DFT results

1. gaseous S2Cl2⁻, doublet, anion of: disulfur dichloride: ωB97X-D3(BJ) lowest Hirshfeld spin population among the sulfur atoms 0.19, maximum Hirshfeld spin population on a single S atom 0.54